First-principles data

## CdSn2S3 (Cmmm)
DFT-HSE06 results
calculated bandgap: 0.00 eV

## CuInSn₆ (R3̄, no. 148)
SG4 results
electronic density of states near the Fermi level (within about 0.2 eV): 0.474 states/eV per atom

## Mn₂CoGe (F4̄3m, no. 216), under 4 GPa
DFT-r2SCAN results
remark: doubtful
electronic density of states near the Fermi level (within about 0.2 eV): 0.463 states/eV per atom
Fermi velocity averaged over the Fermi surface: 2.637 10⁵ m/s
spin polarization near EF: 91.77 %
largest on-site spin moment: 3.369 Bohr magnetons

## half-Heusler MgCuSb, biaxially strained by +3% in the (001) plane
DFT-PBEsol results
electronic density of states near the Fermi level (within about 0.2 eV): 0.152 states/eV per atom
Fermi velocity averaged over the Fermi surface: 6.420 10⁵ m/s
energy difference ΔE with respect to the unstrained lattice: 12.32 meV atom⁻¹
mean in-plane normal stress in the tension-positive convention: 3.211 GPa

## Ta₂MoPd₉ (P4/mmm, no. 123)
SevenNet-l3i5 (machine-learned potential) results
compression modulus: 187 GPa

## Sr2CaRhS6 (P21/c)
DFT-r2SCAN results
average distance from the Rh site to its 6 nearest neighbors: 2.431 Å

## gallium orthovanadate (C2/m, no. 12)
SCAN results
remark: doubtful: it includes the strain energy of another functional's geometry
E_f: -2.33 eV per atom

## Ta₂Se₃ (P2₁/m, no. 11), biaxially strained by +3% in the (001) plane
PET-OMat-S (machine-learned potential) results
cell volume per atom: 21.3 A^3/atom

## La₃LuSc₂O₉ (P3m1, no. 156)
SevenNet-0 (machine-learned potential) results
C11: 119.9 GPa
C12: 205.5 GPa
C13: 90.49 GPa
C33: 155.5 GPa
C44: 47.10 GPa

## tungsten(IV) oxide (Fm3̄m, no. 225)
DFT-r2SCAN results
compression modulus: 326 GPa

## InGa5Al2As8 (C2), at 4.5 GPa
DSH results
calculated bandgap: 1.97 eV

## carbon diselenide (P4₂/mnm, no. 136)
rVV10 results
remark: doubtful
harmonic average of the effective mass of holes over crystal directions: 0.945 m_e